| Crystal | Space group | System | Method | Remark | Phononic thermal conductivity kph at 200 K [W/mK] | Phononic thermal conductivity kph at 400 K [W/mK] | Phononic thermal conductivity kph at 600 K [W/mK] |
|---|---|---|---|---|---|---|---|
| 3C-carborundum | F-43m | point defect Co_Si, q = +1, n_def = 1 × 10²⁰ cm⁻³, no scattering by free carriers | PBEsol (partly with r2SCAN force constants) + T-matrix and Boltzmann transport | the same calculation in r2SCAN missed its lab check on dopants that give free carriers; the defect's scattering is probably a little low; may not be converged in the phonon mesh; from a small supercell, whose images affect the defect strongly | 390 | 189 | 130 |
| 2H-aluminium nitride | - | point defect As_Al, neutral defects, 1 × 10²⁰ cm⁻³, directionally averaged | PBEsol (partly with r2SCAN force constants) + T-matrix and Boltzmann transport | the same calculation in r2SCAN missed its lab check | 142 | 86.6 | 64.4 |
| rhombohedral IGZO | R3m | point defect As_Ga, ordered host, defect charge +2, defect density 1E20/cm³, carrier scattering of phonons omitted, direction-averaged | HSE06 (partly with r2SCAN force constants) + T-matrix and Boltzmann transport | the same calculation in r2SCAN missed its lab check on dopants that give free carriers; the defect's scattering is probably a little low; the real, disordered material conducts heat much less well | 37.8 | 16.3 | 10.5 |